Calculated properties

Compound, Space group, System, Theory, Remark, Ionization energy [eV]
MoSTe, Imm2, "2D sheet, 1 layer", DFT-LDA, -, 5.41
Ga5PAs2Sb2, Cm, "(010) surface, 8.2 Å film", DFT-LDA, -, 5.07
Ti3Pt2NiGe3, P3m1, "(11-20) surface, 8.2 Å film", DFT (r2SCAN), -, 4.29
InAlTe3, Cc, "(010) surface, 12.9 Å film", DFT (PBEsol), -, 5.01
ordered In₀.₅Al₀.₅Sb₀.₅As₀.₅, P3m1, "(112̄0) surface, 4.3 Å film", hybrid DFT (HSE06), -, 5.74
OSr₂Te, Cmcm, "(100) surface, 10.6 Å film", hybrid DFT (HSE06), -, 3.94
lithium oxide LiO, Pnma, "(001) surface, 15.4 Å film", HISS, -, 5.70
KMgSbCl6, P312, "(11-20) surface, 6.7 Å film", HISS, -, 8.36
CdCl₂OPb, P2₁/c, "(010) surface, 6.0 Å film", hybrid DFT (HSE06), -, 7.82
cesium potassium sodium phosphide CsKNaP, P3̄m1, "(101̄0) surface, 4.5 Å film", hybrid DFT (HSE06), -, 1.86
thallium zinc fluoride Tl₂ZnF₄, I4/mmm, "(100) surface, 10.3 Å film", DFT-LDA, -, 6.24
orthorhombic BeN₂Si, -, "(010) surface, 11.5 Å film", hybrid DFT (HSE06), -, 7.17
tin nickel fluoride Sn₂NiF₆, P3̄, "(101̄0) surface, 10.1 Å film", hybrid DFT (HSE06), -, 7.01
hafnium platinum sulfide Hf₃PtS₈, -, 2D sheet, DFT-LDA, -, 6.35
GeN₂Zn, I4̄2d, "(110) surface, 6.4 Å film", HSEsol, -, 6.57
MgHgS2, Pmc21, "(010) surface, 14.0 Å film", DFT (r2SCAN), -, 6.48
ordered Ga₀.₂Al₀.₈As₀.₄Sb₀.₆, Cm, "(010) surface, 6.3 Å film", DFT (PBEsol), -, 5.04
Bi₃Br₂NaO₄, Amm2, "(110) surface, 5.9 Å film", DFT (r2SCAN), -, 5.14
strontium tantalum fluoride SrTaF₇, P2₁/m, "(010) surface, 14.4 Å film", hybrid DFT (HSE06), -, 10.83
cadmium oxide CdO, P6₃/mmc, "(0001) surface, 11.8 Å film", hybrid DFT (HSE06), -, 5.87
rubidium sodium chromium fluoride Rb₂NaCrF₆, Fm3̄m, "(110) surface, 5.9 Å film", HISS, -, 7.88
Cl₄Cs₂O₂Os, I4/mmm, "(100) surface, 14.4 Å film", SG4, -, 5.60
Zn6S5Te, C2, "(100) surface, 11.6 Å film", DFT (r2SCAN), -, 5.89
ordered Sb₂S₀.₅Se₀.₅Te₂, -, 2D sheet, hybrid DFT (HSE06), doubtful, 5.17